Compound, Symmetry, Case, Theory, Remark, Result
β-Ga₂O₃, -, "Ga-site Ir (Ir(Ga)), q = +1, S = 1/2, 6-fold coordinated Ga site with a mean O–Ga distance of 2.00 Å, approximate Cs symmetry", PBEsol on HSE06 geometries, -, integrated spin density summed over all Ga sites 0.01 electrons; integrated spin density summed over all Ir sites 0.60 electrons; integrated spin density summed over all O sites 0.39 electrons
bilayer of HfSSe (Se-Hf-S from the bottom) on GaSe midway between AbbA BcA and AbbA CaB stacking, -, "bottom-up stacking notation, uppercase anions, strained into a commensurate 1×1 cell", HSE06-D3(BJ) on r²SCAN+rVV10 geometries, "not checked against measurements; sensitive to the layer spacing, which this method didn't relax", total energy with respect to AbbA BcA stacking 27.51 meV per unit cell
"Si(100)-(2×1), with one F on each dimer atom", -, "surface Si atom (bonded to F and 2 Si, and to O of the adsorbate; 1.4 Å below the adsorbate-free surface's top heavy atom) beside reacted HCOOH (inserted into a surface Si-Si bond), coverage 0.85 per nm²", HSE06 ΔSCF on r²SCAN+rVV10 geometries, other products may be lower, binding energy E_b of the silicon 2p3/2 level with respect to the vacuum level of the surface without adsorbates (calibrated to one measured line) 107.58 eV; ΔBE(Si 2p3/2) vs. the substrate peak 1.85 eV
gas-phase ion-pair formation e⁻ + S(NHMe)(NEtMe) → S(NEtMe)⁻ + NHMe⁺ (rearranged) + e⁻, -, -, CCSD(T)//ωB97X-D3(BJ), not checked against measurements, thermodynamic energy threshold E_thr at 0 K 6.93 eV
a-In–Ga–Zn–O with cation ratio In:Ga:Zn = 1:3:2, -, "Zn atom (bonded to 4 O at 1.94 to 2.14 Å), quenched, defect-free, sample ID 8", HSE06 on r²SCAN geometries, such values missed their lab check; a learned potential made the glass, C_Q (e²qQ/h) of ⁶⁷Zn 25.2 MHz
C on N's site with added H near the interface of pseudomorphic Al0.25Ga0.75N on GaN(0001), -, "4.2 Å from the Al₀.₂₅Ga₀.₇₅N/Ga-face GaN(0001) interface (interface 1), on the GaN side", r2SCAN, one site in one model; this method missed its lab check, "relaxed C-H bond length, charge 0 1.095 Å; carbon–hydrogen harmonic stretching wavenumber, charge state 0 3017 cm⁻¹; anharmonic ν̃(C–H) stretch, charge state 0 2884 cm⁻¹; harmonic ν̃(C–D) for defect charge 0 2215 cm⁻¹; C-D local vibrational mode (LVM) frequency with anharmonic correction, charge state 0 2143 cm⁻¹"
a-Ga-Zn-O (cation ratio Ga:Zn = 2:1), -, "H atom (neighbours Zn at 1.63 Å (which has 3 O), Ga at 1.77 Å (4 O); nearest O at 2.35 and 2.54 Å) at an O vacancy holding two H (charge 0; as two H on metals; the missing O was bonded to 2 Ga and 2 Zn; nearest metals Zn at 1.7 Å, Ga at 2.0 Å, Ga at 2.2 Å, Zn at 2.4 Å and Zn at 3.5 Å)", LAK on r²SCAN geometries, "such values missed their lab check, which had only other elements; a learned potential made the glass", C_Q(²H) 0.072 MHz; EFG tensor asymmetry 0.24
copper at the Σ5 (210)[001] symmetric tilt grain boundary in bcc tungsten, -, "W substitutional site, 0.3 Å off the boundary plane, 1 solute/0.90 nm²", r2SCAN, this method missed its lab check, segregation energy from substitutional solution in bulk tungsten (negative when the solute is bound) -1.68 eV
fluorinated w-ZnO(0001) bearing 5.6 bridging F per nm², -, "etch step *ZnF + HCl(g) → *ZnF-Cl + H (on 1 F), where Cl is shared with Zn (HCl splitting its H-Cl bond), initial-state d(Zn–O) = 1.93, 1.93, 1.94 Å, d(Zn–F) = 2.07 Å, 1.08 nm² surface cell", r²SCAN+rVV10, not checked against measurements; no saddle was found; the polar slab has an unscreened field, barrier height above the first point on the reaction path 0.00 eV
"SiO₂(101) (α-cristobalite, 4.9 single silanols/nm²)", -, "reaction O-InMe2* + H2Se → O-InMe(SeH)* + CH4 (co-reactant's ligand exchange; following O-H* + InMe3 → O-InMe2* + CH4; the grafted In is bonded to one O and one OH of the surface), slab area 1.63 nm² per cell", transition-state theory on rev-vdW-DF2//r²SCAN+rVV10, r2SCAN+rVV10 missed its lab check on barriers, log10 of the rate constant (s⁻¹) for reaction from the adsorbed state at 300 °C 4.9; log10 of the rate constant (s⁻¹) for reaction from the adsorbed state at 400 °C 5.8
a-In-Ga-O (cation ratio In:Ga = 2:1), -, "In atom (bonded to 6 O; 3.72 Å from the defect) at an O vacancy (charge +2; the missing O was bonded to 2 In and 1 Ga; nearest metals Ga at 1.9 Å, In at 2.5 Å, In at 2.8 Å, In at 3.2 Å and In at 3.6 Å)", HSE06 on r²SCAN geometries, "such values missed their lab check, which had only other elements; a learned potential made the glass; includes a lasting rearrangement of the glass", indium-115 quadrupolar coupling C_Q -162 MHz
single Sc_N substitution 4.3 Å below the (100) surface of TiN, -, Sc displaced from the lattice site after relaxation, rev-vdW-DF2, -, vertical offset of Sc above the highest atoms of the clean substrate -3.52 Å; displacement Δr of Sc from its nominal lattice site 1.02 Å; shortest Sc–Ti distance 2.12 Å; shortest Sc–N distance 2.21 Å; Sc Bader charge 0.61 e; maximum displacement of the host atoms 0.64 Å
VAl3, I4/mmm, "D022 structure, in tension along [001], other stresses relaxed", r2SCAN, "run without spin, though a magnetic state lies lower at the highest stress", lateral strain in the [100] direction at 1% elongation -0.1 %; lateral strain in the [100] direction at 2.5% elongation -0.3 %; lateral strain in the [100] direction at 5% elongation -0.6 %; lateral strain in the [100] direction at 7.5% elongation -0.8 %; lateral strain in the [100] direction at 10% elongation -0.9 %; lateral strain in the [100] direction at 12.5% elongation -1.0 %
hydroxylated (001) surface of monoclinic HfO₂ with 7.6 bridging OH groups per nm², -, "O atom (in MoO2; bonded to Mo, and to Hf of the surface) of the adsorbed product of the step O-H* + O-MoO2Cl* → (O)2MoO2* + HCl (earlier: MoO2Cl2 binds at O-H and loses Cl as HCl), adsorption density 0.95 nm⁻²", r²SCAN+rVV10, the product may have lower forms, r(O-Mo) 1.79 Å; O–Hf bond length to the surface 2.17 Å; vertical position with respect to the top non-H surface atom prior to adsorption 0.7 Å
Si–N bond rupture upon HF attack on the silicon nitride model compound SiF₃-N(SiH₃)₂ in aqueous media, -, "extra explicit waters: 6, etchant: 1 M, mechanism: associative", LC-ωPBE-D3(BJ)/SMD//B3LYP-D4, this method missed its lab check, "G_rel of the 1st intermediate (adduct, T = 25 °C, referenced to separated reactants) -9.0 kJ mol⁻¹; Gibbs free energy change ΔG on going from the separated reactants to the second TS (Si–O bond formation) at 25 °C 24.8 kJ mol⁻¹; relative free energy at 25 °C of the adduct formed as the second intermediate, with the sum of the isolated reactants set to zero 17.2 kJ mol⁻¹; Gibbs energy ΔG of transition state 3 (involving 2 hydrogen transfers) at 25 °C referenced to the reactants at infinite separation 15.3 kJ mol⁻¹; Gibbs free energy of the third intermediate (adduct) relative to the separated reactants at 25 °C -29.1 kJ mol⁻¹; Gibbs free energy change at 25 °C from the separated reactants to transition state 4 (H-transfer step) -22.6 kJ mol⁻¹"
melt-quenched amorphous InGaZnO₄ (quench rate 270 K/ps), -, "Ga atom (bonded to 4 O; 3.89 Å from the defect) at two interstitial H from a split H2 (charge 0; as one H on metal and a hydroxyl; the metals nearest to either H are Zn at 1.7 Å, In at 2.1 Å, Zn at 2.5 Å, Zn at 2.5 Å and In at 2.7 Å)", HSE06 on r²SCAN geometries, such values missed their lab check; a learned potential made the glass, ⁷¹Ga QCC (C_Q) -19.1 MHz
aqueous cleavage of the Si-H bond of Si-H on the dimer of a nine-atom cage cut from Si(100) and capped with H (a cluster model of silicon) by F⁻ with NH4⁺, -, "reactants plus 3 explicit H2O, preformed etchant complex conc. 1 M, associative mechanism", PBE0-D3(BJ)/SMD//B3LYP-D4, this method missed its lab check; the change with temperature is unreliable, log10 of the per-bond transition state theory rate in s⁻¹ at 80 °C with 1 M preformed etchant complex -5.6
wurtzite AlN, P6₃mc, "Ti–Ge defect pair (Ti(Al)–Ge(Al)), charge -2, atom: N with 3 Al at 1.79 to 1.98 Å and 1 Ti at 1.89 Å, 1.9 Å from the defect", r2SCAN, -, N Bader charge q (ground state) -2.16 e; shift in the QTAIM atomic charge of N from its value in the defect-free crystal 0.25 e
tantalum nitride (Ta₂N), P3̄1m, "interstitial Br atom (Brᵢ), most stable site, Br next to 6 Ta and 3 N, host Ta/N displaced off the lattice sites, Br taken from Br2 gas", PBEsol on rescaled r²SCAN geometries, "not checked against measurements; the lowest interstitial has a host atom off its site, which may take a high barrier to reach; in the undisturbed crystal it would dissolve less, bind to vacancies more strongly and perhaps move faster; the small cell strains the interstitial, raising its energy", dissolution energy neglecting zero-point vibrations 7.30 eV; ZPE-corrected solution energy (ZPE from r2SCAN) 7.34 eV
CuInP2S6-type monolayer of AgBiP2Se6 in its polar form, -, "polar form with dipole up, applied vertical field D/ε0, positive upward, atoms fixed", r²SCAN+rVV10, not checked against measurements, area-normalized OOP electronic polarizability over ε_0 (slope of the potential step ΔV vs. applied field) 5.57 Å
amorphous hydrogenated silicon with 10 at.% hydrogen content (simulated as H₁₂Si₁₀₈), -, "reaction Si-H + NH3 → Si-NH2 + H2 of one molecule with one Si-H bond, for the bond with the lowest-lying transition state identified", r²SCAN on r²SCAN+rVV10 geometries, "barely checked against measurements; a learned potential made the glass; probably about 0.2 eV too low, to judge by coupled cluster on molecules", ΔE‡ relative to the molecule's lowest minimum beside the bond 0.86 eV
atomic Si adsorbed on Si-terminated tetragonal WSi2(112) precovered with 14.5 Si per nm², -, cell cross-section 1.24 nm^2, RPBE//rev-vdW-DF2, the same calculation in rev-vdW-DF2 missed its lab check on clean surfaces; the search may have missed a lower arrangement of the layer, "E_form using SiH₄ gas and H₂ gas as references 0.07 eV; E_ads − E_ads(clean surface), positive if weaker 0.02 eV"
the reaction Al(N(CH3)2)(Me-amd)* → Al(N(CH3)2)* + Me-amd* on Al-terminated Ni2Al3(10-11), -, "Me-amd: N,N'-dimethylacetamidinate", harmonic transition-state theory on RPBE//rev-vdW-DF2, -, log10 k_fwd (s⁻¹) at 200 °C 7.7; log10 k_fwd (s⁻¹) at 300 °C 8.8; log10 k_fwd (s⁻¹) at 400 °C 9.5; log10 of the reverse reaction rate per site in s⁻¹ at unit coverages and 300 °C 5.7
gas-phase protolysis SiCl(CH3)3 + CH3C(O)OH → SiCl(CH3)2(OC(CH3)(O)) + CH4, -, -, PW6B95-D3(BJ)//ωB97X-D3(BJ), the same calculation in ωB97M-V missed its lab check on activation energies, "ΔH‡ (298 K, singlet path, vs. separated reactants) 140.7 kJ mol⁻¹"